First-principles data

When Zn5STe4 (Imm2) is calculated with DFT-PBEsol, the bulk modulus K is 54 GPa.

We ran DFT (r2SCAN) on TaGe2 (P4/nmm) and found that its bulk modulus K is 157 GPa.

We ran DFT-PBEsol on Sr2LiAuP2 (Pmm2) and found that its bulk modulus K is 57 GPa.

We ran PET-OMat-S (machine-learned potential) on Fe14CoPb (Cmmm) and found that its bulk modulus K is 132 GPa.

We ran PET-OMat-S (machine-learned potential) on WPt2Cd (P4/mmm) and found that its bulk modulus K is 176 GPa.

We ran hybrid DFT (HSE06) on Cs2H2Te (C2/c) and found that its bulk modulus K is 11 GPa.

We ran PET-MAD-S 1.6 (machine-learned potential) on MgZrPd2 (Fm-3m) and found that its bulk modulus K is 112 GPa.

When CeIrAl4Ge2 (P4/mmm) is calculated with PET-OMat-S (machine-learned potential), the bulk modulus K is 92 GPa.

We ran DFT-PBEsol on Co4PdCu (P-6) and found that its bulk modulus K is 217 GPa.

When CrPd2 (Fmmm) is calculated with SevenNet-0 (machine-learned potential), the bulk modulus K is 213 GPa.

When Cu4Ag5 (I4/mmm) is calculated with SevenNet-0 (machine-learned potential), the bulk modulus K is 102 GPa.

When TaPtSSe3 (P3m1) is calculated with r2SCAN+D3(BJ), the bulk modulus K is 43 GPa.

We ran DFT-PBEsol on Sr2Ag2MgO2Se2 (I4/mmm) and found that its bulk modulus K is 74 GPa.

We ran DFT-PBEsol on KLuTe2 (P63/mmc) and found that its bulk modulus K is 31 GPa.

We ran DFT-PBEsol on U2PN2 (P-3m1) (remark: doubtful: the cells may be in different spin or electronic states, so their differences needn't come from the stated change) and found that its bulk modulus K is 158 GPa.

We ran MACE-MPA-0 (machine-learned potential) on Pt2Pb5 (R-3m) and found that its bulk modulus K is 50 GPa.

We ran DFT-PBEsol on CsRbSrH4 (Cmcm) (constrained to the CsRbCaH4 lattice) and found that its bulk modulus K is 26 GPa.

We ran DFT (r2SCAN) on VAu3 (P63/mmc) (remark: not the ground state) and found that its bulk modulus K is 140 GPa.

We ran DFT (r2SCAN) on ScRuC2 (P4/nmm) and found that its bulk modulus K is 208 GPa.

We ran DFT-PBEsol on MnCo7 (Im-3m) and found that its bulk modulus K is 220 GPa.

When TaFe4Cd (F-43m) is calculated with DFT (r2SCAN), the bulk modulus K is 133 GPa.

We ran PET-OMat-S (machine-learned potential) on In2ScPd3 (P4/mmm) and found that its bulk modulus K is 104 GPa.

We ran PET-OMAD-S (machine-learned potential) on Ca4Cu8PbGeAs6 (I-42m) and found that its bulk modulus K is 79 GPa.

When Ni3Co4Ga (P4/mmm) is calculated with MACE-MPA-0 (machine-learned potential), the bulk modulus K is 189 GPa.